First-principles data

Crystal; Space group; Case; Functional; Remark; Defect formation energy [eV]
ZrTi2AgN; P4/mmm; neutral N interstitial, 30-atom cell, from the pure elements; HSE06; doubtful: it includes the strain energy of another functional's geometry; -2.7
tetragonal scandium monotelluride; P4/nmm, tetragonal; neutral missing Te atom, 32-site supercell, μ_Sc at the Sc-rich limit; HSE06; doubtful: it includes the strain energy of another functional's geometry; 0.9
cubic Ti3Si; Pm-3n, cubic; neutral missing Si atom, 32-site supercell, μ_Si at the Si-rich limit; PBEsol; -; 4.5
triclinic BiY6As2S3; P-1, triclinic; neutral As antisite on the S site (site 1 of 2), relative to the pure elements, supercell of 36 atoms; HSE06; doubtful: it includes the strain energy of another functional's geometry; 0.6
MgRuCo2C; P4/mmm; neutral Mg vacancy, 30-atom cell, from the pure elements; PBEsol; -; 3.2
rhombohedral Sb4Se3; R-3m, rhombohedral; neutral interstitial O, 28-site supercell, μ_Se at the Se-rich limit; LDA; doubtful: it includes the strain energy of another functional's geometry; -1.0
hexagonal CuPdSr2As2; P-6m2, hexagonal; neutral Pd antisite on the Cu site, relative to the pure elements, supercell of 24 atoms; PBEsol; doubtful; -0.4
monoclinic GeSi13; Cm, monoclinic; neutral missing Si atom (site 13 of 13), 28-site supercell, μ_Ge at the Ge-rich limit; PBEsol; -; 3.3
cubic VHf3C4; Pm-3m, cubic; neutral missing C atom (next to 6 Hf), relative to the pure elements, supercell of 32 atoms; r2SCAN; -; 2.1
tetragonal SnCs2Cl4Br2; I4/mmm, tetragonal; neutral interstitial Cu, relative to the pure elements, supercell of 36 atoms; r²SCAN+D3(BJ); doubtful: it includes the strain energy of another functional's geometry; 1.5
orthorhombic TlK; Cmce, orthorhombic; neutral missing K atom (next to 4 K and 6 Tl), 24-site supercell, μ_Tl at the Tl-rich limit; LDA; doubtful: it includes the strain energy of another functional's geometry; 1.0
hexagonal WNb2TaS8; P-6m2, hexagonal; neutral missing S atom (site 3 of 4), relative to the pure elements, supercell of 48 atoms; r²SCAN+SOC; doubtful: it includes the strain energy of another functional's geometry; 2.3
hexagonal MoWSe3Te; P-6m2, hexagonal; neutral Te antisite on the W site, relative to the pure elements, supercell of 48 atoms; vdW-DF2; doubtful: it includes the strain energy of another functional's geometry; 5.8
MgCdSe2; P3m1; neutral Cd vacancy (site 1 of 3), 48-atom cell, from the pure elements; PBEsol; doubtful; 3.4
monoclinic SnAgYTe3; P21/m, monoclinic; neutral missing Te atom (next to 2 Sn and 3 Y), relative to the pure elements, supercell of 24 atoms; r²SCAN+SOC; -; 3.0
HfCrAlC; P-6m2; neutral Al interstitial, 32-atom cell, from the pure elements; rev-vdW-DF2; doubtful: it includes the strain energy of another functional's geometry; 0.9
monoclinic Zn3ScMg; P21/m, monoclinic; neutral missing Zn atom (9-fold site), relative to the pure elements, supercell of 40 atoms; optPBE-vdW; doubtful: it includes the strain energy of another functional's geometry; 1.0
hexagonal MoW3S2Se6; P-6m2, hexagonal; neutral native S interstitial, relative to the pure elements, supercell of 36 atoms; r²SCAN+rVV10; -; 1.3
hexagonal GaIrFe; P-62m, hexagonal; neutral Ir antisite on the Ga site, relative to the pure elements, supercell of 27 atoms; PET-OMat-S (machine-learned potential); -; 0.8
triclinic Ga6InAs4Sb3; P1, triclinic; neutral missing As atom (site 1 of 4), relative to the pure elements, supercell of 28 atoms; PBEsol; doubtful; 2.7
hexagonal Al3RhNb2; P63/mmc, hexagonal; neutral Nb antisite on the Al site, relative to the pure elements, supercell of 36 atoms; r2SCAN; -; 1.4
orthorhombic Al4GaPt; Fddd, orthorhombic; neutral Al antisite on the Ga site, relative to the pure elements, supercell of 24 atoms; r2SCAN; -; 0.7
monoclinic Ni5Co5Fe2; C2/m, monoclinic; neutral interstitial H, relative to the pure elements, supercell of 36 atoms; MACE-MPA-0 (machine-learned potential); -; 0.0
Ga6AlSn; P4/mmm; neutral Ga vacancy (next to 4 Al and 8 Ga), 32-atom cell, from the pure elements; SCAN+rVV10; doubtful: it includes the strain energy of another functional's geometry; -0.1
tetragonal In2AuBaSi; I4mm, tetragonal; neutral Si antisite on the Au site, relative to the pure elements, supercell of 25 atoms; HSE06; doubtful: it includes the strain energy of another functional's geometry; 1.4
rhombohedral tetrapotassium cadmium hexachloride; R-3c, rhombohedral; neutral native Cd interstitial, relative to the pure elements, supercell of 44 atoms; PBEsol; -; 2.1
tetragonal BiCu2AgF8; I422, tetragonal; neutral native Ag interstitial, relative to the pure elements, supercell of 24 atoms; SCAN+rVV10; doubtful: it includes the strain energy of another functional's geometry; 1.7
La2Rh2Au; Cmmm; neutral Au vacancy, 25-atom cell, from the pure elements; AM05; doubtful: it includes the strain energy of another functional's geometry; 1.8
rhombohedral La8P3Se5; R-3m, rhombohedral; neutral missing Se atom (site 2 of 3), relative to the pure elements, supercell of 32 atoms; LDA; doubtful: it includes the strain energy of another functional's geometry; 4.9
tetragonal InPd4PtGe; P4/mmm, tetragonal; neutral Pd antisite on the Ge site, relative to the pure elements, supercell of 28 atoms; HSE06; doubtful: it includes the strain energy of another functional's geometry; 4.1
cubic Ge3P4; P-43m, cubic; neutral Ge antisite on the P site, 28-site supercell, μ_Ge at the Ge-rich limit; LDA; doubtful: it includes the strain energy of another functional's geometry; 0.6
rhombohedral ordered In0.5Ga0.5As; R3, rhombohedral; neutral missing As atom (site 1 of 4), relative to the pure elements, supercell of 32 atoms; r²SCAN+rVV10; -; 2.9